Calculated properties

| compound | symmetry | system | theory | remark | result |
|---|---|---|---|---|---|
| monoclinic yttrium oxide | C2/m | Cd atom occupying an Y lattice site (Cd(Y)) (site 1 of 3), 1 out of 18 | DFT (LDA) | - | total spin magnetic moment of the cell 0.998 μ_B; maximum site-projected spin moment 0.171 μ_B |
| h-BN | P63/mmc | Pb substituting for B, 1 in 24 | rVV10 | - | total spin magnetic moment of the cell 1 μ_B; maximum site-projected spin moment 0.153 μ_B |
| VBaAsO6 | P312 | neutral Li interstitial (Li(i)), 27-atom supercell | mBJ | - | total spin magnetic moment of the cell 1 μ_B; maximum site-projected spin moment 0.325 μ_B |
| scheelite-type yttrium orthovanadate | I4_1/a | Ge atom occupying a vanadium lattice site (Ge(V)), doped with 12.5% germanium | DFT-PBEsol | - | total spin magnetic moment of the cell 0.909 μ_B; maximum site-projected spin moment 0.093 μ_B |
| scheelite O4ScV | - | substitutional Na impurity at the Sc site, 1 in 4 | DFT (r2SCAN) | - | total spin magnetic moment of the cell 2 μ_B; maximum site-projected spin moment 0.503 μ_B |
| SnCdO2 | P1 | neutral Sn monovacancy (V(Sn)) (site 1 of 3), 24-atom supercell | HSE06+D3(BJ) | doubtful | total spin magnetic moment of the cell 0.500 μ_B; maximum site-projected spin moment 0.139 μ_B |
| AcNaTe2 | R-3m | neutral Li interstitial (Li(i)), 28-atom supercell | HSEsol | doubtful | total spin magnetic moment of the cell 1 μ_B |
| defect wurtzite HC2N3 | - | neutral interstitial N (N(i)), 48-atom supercell | mBEEF | - | total spin magnetic moment of the cell 1 μ_B; maximum site-projected spin moment 0.549 μ_B |
| epsilon-iron | - | substitutional Ir impurity (Ir(Fe)), 1 out of 36 | DFT-PBEsol | doubtful: the cells may be in different spin or electronic states, so their differences needn't come from the stated change | total spin magnetic moment of the cell 0.601 μ_B |
| HgBa2S3 | Pnma | Sb atom occupying a S lattice site (Sb(S)) (site 1 of 3), 1 out of 24 | GAM | - | total spin magnetic moment of the cell 1.002 μ_B; maximum site-projected spin moment 0.287 μ_B |
| LaNa2O6I | R-3 | F atom occupying an O lattice site (F(O)), 1 out of 18 | r2SCAN+D3(BJ)-ATM | - | total spin magnetic moment of the cell 1 μ_B; maximum site-projected spin moment 0.163 μ_B |
| CaSc2MoO6 | R3 | neutral Ca-on-Sc antisite (site 1 of 2), 40-atom cell | DFT (r2SCAN) | - | total spin magnetic moment of the cell 7 μ_B; maximum site-projected spin moment 1.179 μ_B |
| KSnSb | P63mc | neutral Sb interstitial, 24-atom cell | PBEsol+D3(BJ) | doubtful | total spin magnetic moment of the cell 0.473 μ_B; maximum site-projected spin moment 0.076 μ_B |
| GaCrMg14 | P-6m2 | neutral interstitial Ga (Ga(i)), 32-atom supercell | DFT-PBEsol | doubtful | total spin magnetic moment of the cell 7.541 μ_B |
| Mo5S7SeTe2 | - | I atom occupying a Te lattice site (I(Te)) (site 2 of 2) in a sheet, doped with 25% iodine | DFT-PBEsol | - | total spin magnetic moment of the cell 1 μ_B; maximum site-projected spin moment 0.241 μ_B |
| Pb2AlNaO6 | R3 | neutral Na on the Al site (Na(Al)), 40-atom supercell | HLE17 | - | total spin magnetic moment of the cell 2.007 μ_B; maximum site-projected spin moment 0.551 μ_B |
| RbNaIrF6 | P312 | neutral H interstitial, 27-atom cell | DFT (r2SCAN) | - | total spin magnetic moment of the cell 2 μ_B; maximum site-projected spin moment 0.538 μ_B |
| NiCsC2N2Cl | I4/mmm | neutral Cs monovacancy (V(Cs)), 28-atom supercell | DFT-PBEsol | - | total spin magnetic moment of the cell 3.001 μ_B; maximum site-projected spin moment 1.219 μ_B |
| Sc2LuLaO6 | Imm2 | N atom occupying an O lattice site (N(O)) (site 3 of 3), 1 out of 18 | DFT (r2SCAN) | - | total spin magnetic moment of the cell 1 μ_B; maximum site-projected spin moment 0.716 μ_B |
| Zn2Sr2P3 | P-1 | Pb atom occupying a P lattice site (Pb(P)) (4-fold site), 1 out of 12 | r2SCAN+rVV10 | doubtful | total spin magnetic moment of the cell 0.222 μ_B; maximum site-projected spin moment 0.035 μ_B |
| Ni7Au2 | P-31m | Pt substituting for Ni (next to 6 Au and 6 Ni), 1 in 21 | DFT (LDA) | doubtful | total spin magnetic moment of the cell 12.18 μ_B |
| delafossite YCuO2 | R-3m | Rh substituting for Cu, 25% Rh | GAM | - | total spin magnetic moment of the cell 2 μ_B |
| AlIn6N7 | R3m | Ge atom occupying a N lattice site (Ge(N)) (site 5 of 7), doped with 3.57% germanium | r2SCAN+D3(BJ) | doubtful: the moment doesn't fit the electron count, so bands are partly filled on this k-mesh | total spin magnetic moment of the cell 0.556 μ_B; maximum site-projected spin moment 0.143 μ_B |
| ReBa2LiN4 | P2_1/m | W atom occupying a Re lattice site (W(Re)), 1 out of 4 | mTASK | - | total spin magnetic moment of the cell 1 μ_B; maximum site-projected spin moment 0.539 μ_B |
| Fe2RuSr3O9 | P-3m1 | Co atom occupying a Fe lattice site (Co(Fe)), 1 out of 6 | hybrid DFT (HSE06) | - | total spin magnetic moment of the cell 31 μ_B; maximum site-projected spin moment 3.915 μ_B |
| wurtzite GaAs | P63mc | Ti substituting for Ga, 1 in 24 | DFT-PBEsol | doubtful: the moment doesn't fit the electron count, so bands are partly filled on this k-mesh | total spin magnetic moment of the cell 0.872 μ_B; maximum site-projected spin moment 0.609 μ_B |
| Al4GaP2Sb3 | Imm2 | neutral Sb monovacancy (V(Sb)) (next to 4 Al), 30-atom supercell | r2SCAN+D4 | - | total spin magnetic moment of the cell 1 μ_B; maximum site-projected spin moment 0.198 μ_B |
| orthorhombic lanthanum lutetium oxide | - | Ti atom occupying a Lu lattice site (Ti(Lu)), 1 out of 8 | DFT (r2SCAN) | - | total spin magnetic moment of the cell 1 μ_B; maximum site-projected spin moment 0.707 μ_B |
| Pt4VSSe9 | P3m1 | As atom occupying a Se lattice site (As(Se)) (site 8 of 9), 1 out of 27 | HSE06+D3(BJ) | doubtful: the cells may differ in a second way, such as a distortion that only some of them made, so their differences needn't come from the stated change | total spin magnetic moment of the cell 3.89 μ_B; maximum site-projected spin moment 1.761 μ_B |
| cubic cesium cadmium chloride | Pm-3m | neutral Cd monovacancy (V(Cd)), 40-atom supercell | DFT (r2SCAN) | doubtful: the moment doesn't fit the electron count, so bands are partly filled on this k-mesh | total spin magnetic moment of the cell 0.750 μ_B; maximum site-projected spin moment 0.046 μ_B |
| calcium molybdate | C2/m | Bi atom occupying a Ca lattice site (Bi(Ca)) (site 1 of 2), 1 out of 4 | BLYP+U | - | total spin magnetic moment of the cell 1 μ_B; maximum site-projected spin moment 0.375 μ_B |
| YNa2KCl6 | R3 | O atom occupying a Cl lattice site (O(Cl)) (site 1 of 2), 1 out of 18 | r2SCAN+D3(BJ)-ATM | - | total spin magnetic moment of the cell 1 μ_B; maximum site-projected spin moment 0.886 μ_B |